Computed values

Compound & Case & Functional & Remark & Log10 of the rate constant in s⁻¹ (200 °C) & Log10 of the rate constant in s⁻¹ (300 °C) & Log10 of the rate constant in s⁻¹ (400 °C) \\
\hline
outward diffusion of Cl at the Si/Ti-terminated Ti5Si3(0001) surface & 2.1 Cl atoms/nm², from its most stable site 2.15 to 4.3 Å deep to that up to 2.15 Å deep & RPBE + harmonic transition-state theory on rescaled rev-vdW-DF2 geometries and vibrations & not checked against measurements & -19.8 & -14.1 & -10.1 \\
inward diffusion of N at the Si/Ti-terminated C54-TiSi$_{2}$(131) surface & axes a < b < c, the most weakly bound atom of an adsorbed layer of 9.5 N atoms/nm² (7 per cell), with the others left on the surface, from its most stable site up to 2.15 Å deep to that 2.15 to 4.3 Å deep & BEEF-vdW + harmonic transition-state theory on rescaled rev-vdW-DF2 geometries and vibrations & not checked against measurements; the layer reconstructs the surface, and other reconstructions may be lower & -8.9 & -5.1 & -2.4 \\